DFT results

NiSi (nickel monosilicide) (Pnma, No. 62), germanium replacing silicon (Ge(Si)), MnP-type, supercell with 96 lattice sites
functional: DFT-r2SCAN
remark: not checked against measurements
site preference energy (by which it's more stable than Ge on Ni's site, in the Si-rich limit): 2.34 eV
site preference energy (by which it's more stable than interstitial Ge, in the Si-rich limit): 3.19 eV